crystal, space group, theory, remark, formation energy referenced to the I4/mmm phases of V2Bi and Hf2Bi [meV/atom]
HfVBi, I4/mmm, DFT (PBEsol), doubtful: the cell and its end members may not have kept one structure, -14.78